First-principles data

DFT-PBEsol gives the (100) surface of HfGeTe [P4/nmm, #129] (9.6 Å thin film) a mean NN distance of 2.803 Å, a film thickness (nucleus to nucleus) of 8.014 Å and a shortest interatomic distance of 2.687 Å. DFT-r2SCAN gives the (110) surface of Fr₂Ni₃S₄ [Fmmm, #69] (10.1 Å thin film) a mean NN distance of 2.458 Å, a film thickness (nucleus to nucleus) of 8.318 Å and a shortest interatomic distance of 2.091 Å. DFT-r2SCAN gives the (001) surface of Au₅Zn₂ [C2/c, #15] (11.0 Å thin film) a mean NN distance of 2.616 Å, a film thickness (nucleus to nucleus) of 9.381 Å and a shortest interatomic distance of 2.542 Å. r2SCAN+D3(BJ) predicts that a 2D form of AgS₂ [Fmmm, #69] (3L) has a mean NN distance of 2.201 Å, a thickness d from the bottommost to the topmost atom of 16.28 Å and an avg. interlayer spacing of 6.419 Å. DFT-PBEsol gives a slab cut parallel to the (110) plane of Zr₂FeIn (ca. 9 Å thick, in the ordered crystal's own setting, outermost In sites occupied by Al) a mean NN distance of 2.662 Å, a thickness d from the bottommost to the topmost atom of 6.593 Å and a separation between a replacement atom and the closest atom in the rest of the thin film of 3.005 Å. DFT-r2SCAN gives the (100) surface of BaZn₂AlGe [I4mm, #107] (8.9 Å thin film) a mean NN distance of 2.754 Å, a film thickness (nucleus to nucleus) of 7.112 Å and a shortest interatomic distance of 2.523 Å. DFT-PBEsol predicts that a slab cut parallel to the (100) plane of ScMnSi (ca. 8 Å thick, in the ordered crystal's own setting, outermost Mn sites occupied by Fe) has a mean NN distance of 2.442 Å, a thickness d from the bottommost to the topmost atom of 5.579 Å and a separation between a replacement atom and the closest atom in the rest of the thin film of 2.325 Å. DFT-r2SCAN predicts that the (110) surface of ordered TiIn₀.₅Al₀.₅ [P4/mmm, #123] (4.1 Å thin film) has a mean NN distance of 2.794 Å, a film thickness (nucleus to nucleus) of 2.333 Å and a shortest interatomic distance of 2.730 Å. DFT-r2SCAN predicts that the (110) surface of W₅Ag₂ [C2/m, #12] (4.4 Å thin film) has a mean NN distance of 2.518 Å, a film thickness (nucleus to nucleus) of 3.094 Å and a shortest interatomic distance of 2.387 Å. DFT-r2SCAN gives the (101) surface of ZrTa₂Al₄ [I4/mmm, #139] (4.2 Å thin film) a mean NN distance of 2.641 Å, a film thickness (nucleus to nucleus) of 2.403 Å and a shortest interatomic distance of 2.523 Å. DFT-r2SCAN gives the (010) surface of Ba₂N₂At [C2/c, #15] (8.8 Å thin film) a mean NN distance of 2.285 Å, a film thickness (nucleus to nucleus) of 7.594 Å and a shortest interatomic distance of 1.234 Å. DFT-PBEsol gives the (110) surface of Fe₄Pt₃Ni [P4/mmm, #123] (9.4 Å thin film) a mean NN distance of 2.524 Å, a film thickness (nucleus to nucleus) of 7.620 Å and a shortest interatomic distance of 2.347 Å.